MgRuO4F (C2/m) by DFT-HSE06 -> V/N 16 Å³ per atom
AlGaGeLaMn2 (#99) by DFT-HSE06 (remark: doubtful: it relaxed to a cell whose proportions differ from the given one's by over 8%) -> E_f -0.3 eV per atom
Al3Zn2 (#166) by DFT (LDA) -> V/N 15 Å³ per atom
CuNiSi2Ti (#119) by DFT-HSE06 (remark: without LO-TO splitting) -> maximum zone-center phonon frequency (no LO-TO splitting) 572 cm^-1